Compound  Symmetry  Case  Method  Remark  Highest Γ-point phonon frequency [1/cm]
Fe3Al  Fm-3m  +2% biaxial strain in the (001) plane, other dimensions held  DFT-HSE06  doubtful: the run may have ended in a false, metastable or unconverged electronic or spin state; without LO-TO splitting  305
TaRuBi  F-43m  -  PET-MAD-S 1.6+D3(BJ) (machine-learned potential)  without LO-TO splitting  221
CuMgScSn  F4̄3m, cubic  -  PET-OMAD-S (machine-learned potential)  without LO-TO splitting  230
MnMoTa₈  P1̄, triclinic  pressure: 10 GPa  DFT-PBEsol  without LO-TO splitting  249
Al₄As₂PSb  I4̄2m, tetragonal  -  DFT-PBEsol  without LO-TO splitting  408
MnZn₅  Cmmm, orthorhombic  -  DFT-r2SCAN  without LO-TO splitting  224
rock-salt TiC  Fm-3m  +0.5% uniaxial strain along [110]  MEAM (force field)  without LO-TO splitting  698
AlCaMg  Imma, orthorhombic  -  HISS  without LO-TO splitting  329
CdGeSe₄Zn  I4̄, tetragonal  uniaxial strain ∥ [100]: -1.2%  DFT-PBEsol  without LO-TO splitting  277
CdIrSr₂  Cm, monoclinic  -  DFT-PBEsol  without LO-TO splitting  183
OSc₆  P3̄1m, trigonal  uniaxial strain ∥ [0001]: -4.5%  AM05  without LO-TO splitting  385
Au₃NbTe₄  P4̄3m, cubic  -  DFT-PBEsol  without LO-TO splitting  225
Mo₂S₂SeTe  Cm, monoclinic  +2% biaxial strain parallel to (100), zero out-of-plane strain  PET-OMAD-S+D3(BJ) (machine-learned potential)  without LO-TO splitting  417
AlPS₂Se₂  C2, monoclinic  -  DFT-PBEsol  without LO-TO splitting  526
B₃N₂P  Imm2, orthorhombic  (100)-plane biaxial strain: +2.4%  DFT-PBEsol  without LO-TO splitting  936
rhombohedral GaLaO₃  R3̄c, rhombohedral  (0001)-plane biaxial strain: +3.6%  AM05  without LO-TO splitting  620
rocksalt HfN  Fm3̄m, cubic  applied [001]–[110] shear of +1.8%  DFT-r2SCAN  without LO-TO splitting  494
Ag₂BaSe₄Si  I222, orthorhombic  -  DFT-PBEsol  without LO-TO splitting  406
SnClI  Pnma  -  rVV10  without LO-TO splitting  195
AlInK₂Te₄  I4̄2m, tetragonal  -  SevenNet-0 (machine-learned potential)  without LO-TO splitting  269
AuCsF₆Fr₂  Fm3̄m, cubic  -  DFT-PBEsol  without LO-TO splitting  449
Co₂CuTa₃  P3̄m1, trigonal  -  EAM (force field)  without LO-TO splitting  256
LaCuTe  P4/nmm  -  DFT-r2SCAN  without LO-TO splitting  137
HfPtS₈Sn₂  C2/m, monoclinic  +3% biaxial strain parallel to (100), zero out-of-plane strain  DFT-PBEsol  without LO-TO splitting  325